formula & system & theory & remark & result \\
\hline
aqueous cleavage, by acid hydrolysis with H$_3$O⁺, of the Y-O bond of Y(OH)$_2$(H$_2$O)-OSi(OH)$_3$ in a cluster model of yttrium silicate & reactants plus 3 explicit H2O, etchant conc. 1 M, hydrolysis route & ωB97M-V/SMD//B3LYP-D4 & this method missed its lab check; the change with temperature is unreliable; the metal has fewer neighbors than in many solids, so may react far more easily than its film; the metal may hold too few waters; ωB97M-V's barriers on metals are below measured ones; forms with a further bridge, which can be much lower, were left out & ΔG‡ at 80 °C (maximum rise in G from the reactants or any prior minimum) 53.3 kJ/mol; per-bond log10 TST rate (rate in s⁻¹) for 1 M etchant at T = 80 °C 5.0; ΔG‡ at 160 °C (maximum rise in G from the reactants or any prior minimum) 55.6 kJ/mol; per-bond log10 TST rate (rate in s⁻¹) for 1 M etchant at T = 160 °C 6.2 \\
the aqueous cleavage of the Zr-O bond of Zr(OH)3-OSi(OH)3 (a cluster model of a silicate of Zr) by HF with H3O⁺ & 3 further explicit waters, etchant at 1 mol/L, its parts already together, a path on which the metal first binds the new group & ωB97M-V/SMD//B3LYP-D4 & this method missed its lab check; the change with temperature is unreliable; the metal has fewer neighbors than in many solids, so may react far more easily than its film; the metal may hold too few waters; ωB97M-V's barriers on metals are below measured ones; forms with a further bridge, which can be much lower, were left out & ΔG‡ at 80 °C (maximum rise in G from the reactants or any prior minimum) 57.6 kJ/mol; lg(k/s⁻¹) per bond from Eyring theory at 80 °C and c(preassociated etchant) = 1 mol/L 4.4 \\
aqueous Si(OH)F$_2$-OSiH$_3$ + H$_3$PO$_4$ reaction (Si–O cleavage, SiO$_2$ cluster model) & 1 extra explicit H2O, 1 M etchant, associative mechanism & ωB97M-V/SMD//B3LYP-D4 & this method missed its lab check; the change with temperature is unreliable & ΔG‡ at 80 °C (maximum rise in G from the reactants or any prior minimum) 63.1 kJ/mol; per-bond log10 TST rate (rate in s⁻¹) for 1 M etchant at T = 80 °C 3.5; ΔG‡ at 160 °C (maximum rise in G from the reactants or any prior minimum) 78.2 kJ/mol; per-bond log10 TST rate (rate in s⁻¹) for 1 M etchant at T = 160 °C 3.5 \\
the aqueous oxidation of the Si-Si bond of SiH2(SiH3)-SiH3 (a cluster model of silicon) by H2O2 & 1 further explicit water, etchant at 1 mol/L, multistep oxidation & ωB97M-V/SMD//B3LYP-D4 & this method missed its lab check; the change with temperature is unreliable & ΔG‡ at 80 °C (maximum rise in G from the reactants or any prior minimum) 146.8 kJ/mol; per-bond log10 TST rate (rate in s⁻¹) for 1 M etchant at T = 80 °C -8.8 \\
aqueous Al(OH)F(H$_2$O)-NHAl(OH)$_2$(H$_2$O) + HF reaction (Al–N cleavage, AlN cluster model) & 3 additional explicit water molecules, 1 M etchant, pathway in which the metal first binds the incoming group & ωB97M-V/SMD//B3LYP-D4 & this method missed its lab check; the change with temperature is unreliable; the metal has fewer neighbors than in many solids, so may react far more easily than its film; the metal may hold too few waters; ωB97M-V's barriers on metals are below measured ones; forms with a further bridge, which can be much lower, were left out & ΔG‡ at 80 °C (maximum rise in G from the reactants or any prior minimum) 57.9 kJ/mol; per-bond log10 TST rate (rate in s⁻¹) for 1 M etchant at T = 80 °C 4.3 \\
oxidation of the Si-Ge bond in the SiGe cluster model Si(OH)F$_2$-GeH$_3$ by aqueous peracetic acid & with 3 extra water molecules treated explicitly, 1 mol L⁻¹ etchant, oxidation via a multistep mechanism & ωB97M-V/SMD//B3LYP-D4 & this method missed its lab check; the change with temperature is unreliable; ωB97M-V's barriers for Ge and SiGe are far above those from measured etch rates & ΔG‡ at 80 °C (maximum rise in G from the reactants or any prior minimum) 74.5 kJ/mol; per-bond log10 TST rate (rate in s⁻¹) for 1 M etchant at T = 80 °C 1.8 \\
aqueous Ge–N bond cleavage by H$_2$O$_2$ (O–O bond intact) in the GeF$_3$-NHGe(OH)$_3$ cluster model of an oxidized germanium nitride surface & plus 3 explicit H2O, etchant conc. 1 M, proceeding associatively & ωB97M-V/SMD//B3LYP-D4 & this method missed its lab check; the change with temperature is unreliable; rough, as its top isn't a saddle & activation free energy at 80 °C (largest rise from the reactants or any earlier minimum, on or off the pathway) 52.3 kJ/mol; per-bond log10 TST rate (rate in s⁻¹) for 1 M etchant at T = 80 °C 5.1 \\
aqueous-phase reaction in which the HO$_2$⁻ anion oxidizes the Si-H bond of a Si(SiH$_3$)$_3$-H cluster used to model silicon & with 4 extra water molecules treated explicitly, 1 mol L⁻¹ etchant, oxidation via a multistep mechanism & ωB97M-V/SMD//B3LYP-D4 & this method missed its lab check; the change with temperature is unreliable; probably too high, as this functional overestimates saddles with a long O-O bond & ΔG‡ at 80 °C (maximum rise in G from the reactants or any prior minimum) 105.7 kJ/mol; per-bond log10 TST rate (rate in s⁻¹) for 1 M etchant at T = 80 °C -2.8 \\
hydrolytic cleavage of the germanium–oxygen bond of the GeO$_2$ model compound Ge(OH)$_3$-OGe(OH)$_3$ by H$_3$O⁺ in aqueous acid & plus 4 explicit H2O, etchant conc. 1 M, proceeding associatively & ωB97M-V/SMD//B3LYP-D4 & this method missed its lab check; the change with temperature is unreliable; probably too high, as the hydronium must stay beside the bond & ΔG‡ at 80 °C (maximum rise in G from the reactants or any prior minimum) 57.4 kJ/mol; per-bond log10 TST rate (rate in s⁻¹) for 1 M etchant at T = 80 °C 4.4; ΔG‡ at 160 °C (maximum rise in G from the reactants or any prior minimum) 76.9 kJ/mol; per-bond log10 TST rate (rate in s⁻¹) for 1 M etchant at T = 160 °C 3.7 \\
the aqueous cleavage of the Si-N bond of Si(OH)3-NHSiH3 (a cluster model of silicon nitride) by water (helped by HF) & 3 further explicit waters, etchant at 1 mol/L, associative path & ωB97M-V/SMD//B3LYP-D4 & this method missed its lab check; the change with temperature is unreliable; another of the molecules may react from a side branch more easily; ωB97M-V's Si-N barriers are far below those from measured etch rates & ΔG‡ at 80 °C (maximum rise in G from the reactants or any prior minimum) 61.1 kJ/mol \\
the aqueous cleavage of the Ti-N bond of Ti(OH)3-NHTi(OH)3 (a cluster model of the oxidised surface of a nitride of Ti) by NH3 & 3 further explicit waters, etchant at 1 mol/L, a path on which the metal first binds the new group & ωB97M-V/SMD//B3LYP-D4 & this method missed its lab check; the change with temperature is unreliable; the metal has fewer neighbors than in many solids, so may react far more easily than its film; the metal may hold too few waters; ωB97M-V's barriers on metals are below measured ones; forms with a further bridge, which can be much lower, were left out & ΔG‡ at 80 °C (maximum rise in G from the reactants or any prior minimum) 24.9 kJ/mol; per-bond log10 TST rate (rate in s⁻¹) for 1 M etchant at T = 80 °C 9.2 \\